Computed values

We ran HSE06 ΔSCF on r2SCAN+rVV10 geometries on a Hf atom (in C9H21HfO3; bonded to 3 O, and to 2 O of the surface) of the adsorbed product of the step O-H* + Hf(OiPr)4 → O-Hf(OiPr)3* + iPrOH on hydroxylated monoclinic HfO₂(1̄11) surface (2.3 terminal OH/nm², 2.3 bridging OH/nm²) (adsorbed at an areal density of 0.76/nm²) (remark: its lab check passed, but had no case like this; the product may have lower forms; less sure for a transition metal in a compound) and found that its E_B(Hf 4f7/2) − E_B(substrate Hf 4f7/2) is -0.05 eV.